{"formula": "monoclinic hafnium oxide", "case": "Lu_Hf defect, q = +1, S = 1, approximate C1 symmetry", "xc": "DD-PBE0 on HSE06 geometries", "remark": "a lower, rearranged state exists", "N↑ − N↓ summed over all Hf atoms [electrons]": -0.07, "N↑ − N↓ summed over all Lu atoms [electrons]": 0.00, "N↑ − N↓ summed over all O atoms [electrons]": 2.07}